DFT results

DFT-r2SCAN predicts that Sc<sub>3</sub>Cu<sub>8</sub>Ga [R3m, No. 160] has a formation enthalpy of -0.2 eV atom⁻¹.

DFT-r2SCAN predicts that Ca<sub>2</sub>CuRh<sub>3</sub>O<sub>8</sub> [Cm, No. 8] has a formation enthalpy of -1.6 eV atom⁻¹.

r2SCAN+rVV10 gives NaBiGe2Cl8 [P-1] a formation enthalpy of -1.2 eV atom⁻¹.

DFT-r2SCAN gives Ti<sub>6</sub>In<sub>2</sub>S [P-62m, No. 189] a formation enthalpy of -0.5 eV atom⁻¹.

DFT-r2SCAN gives PdCu2Au2Zn2 [C2/m] a formation enthalpy of -0.2 eV atom⁻¹.

DFT-r2SCAN predicts that VFe<sub>2</sub>Ni<sub>5</sub> [Fmm2, No. 42] has a formation enthalpy of -0.1 eV atom⁻¹.

DFT-r2SCAN predicts that NbGa<sub>2</sub>Al [I-4m2, No. 119] has a formation enthalpy of -0.4 eV atom⁻¹.

DFT-r2SCAN gives CrTi3S6 [R-3] a formation enthalpy of -1.5 eV atom⁻¹.

DFT-r2SCAN gives K<sub>2</sub>BaNpF<sub>8</sub> [I-4m2, No. 119] a formation enthalpy of -3.8 eV atom⁻¹.

DFT-r2SCAN predicts that NiSn<sub>6</sub>Bi [C2/m, No. 12] has a formation enthalpy of 0.1 eV atom⁻¹.

r2SCAN+rVV10 predicts that C<sub>16</sub>H<sub>14</sub>O<sub>6</sub> [P-1, No. 2] has a formation enthalpy of -0.3 eV atom⁻¹.

r2SCAN+U predicts that RbTl<sub>2</sub>MoF<sub>6</sub> [P2<sub>1</sub>/c, No. 14] has a formation enthalpy of -2.5 eV atom⁻¹.

DFT-r2SCAN gives Hf4AuC2N [R-3m] a formation enthalpy of -1.2 eV atom⁻¹.

DFT-r2SCAN gives Sr<sub>2</sub>Rh<sub>2</sub>As<sub>2</sub>N [C2/m, No. 12] a formation enthalpy of -0.8 eV atom⁻¹.

r2SCAN+rVV10 predicts that Cs3AcBi2Se6 [C2/m] has a formation enthalpy of -1.3 eV atom⁻¹.

DFT-r2SCAN predicts that La2Ru3Ga5 [Ibam] has a formation enthalpy of -0.5 eV atom⁻¹.

r2SCAN+rVV10 predicts that Na<sub>2</sub>PuGeSe<sub>4</sub> [P2/m, No. 10] has a formation enthalpy of -1.2 eV atom⁻¹.

DFT-r2SCAN predicts that PdSe<sub>2</sub>S<sub>2</sub> [P-1, No. 2] has a formation enthalpy of -0.1 eV atom⁻¹.

DFT-r2SCAN gives Ca<sub>3</sub>Ag [Cmcm, No. 63] a formation enthalpy of -0.2 eV atom⁻¹.

r2SCAN+U gives Ti6CCl12 [P1] a formation enthalpy of -1.7 eV atom⁻¹.

r2SCAN+rVV10 gives C<sub>12</sub>H<sub>2</sub>Cl<sub>2</sub>N<sub>8</sub>O<sub>14</sub> [P2<sub>1</sub>/c, No. 14] a formation enthalpy of -0.1 eV atom⁻¹.

DFT-r2SCAN predicts that Ca2Cu [C2/m] has a formation enthalpy of -0.1 eV atom⁻¹.

DFT-r2SCAN gives Ba<sub>2</sub>SrAu [Cmcm, No. 63] a formation enthalpy of -0.4 eV atom⁻¹.

r2SCAN+rVV10 predicts that Pb<sub>4</sub>AtBr<sub>7</sub> [P3m1, No. 156] has a formation enthalpy of -1.0 eV atom⁻¹.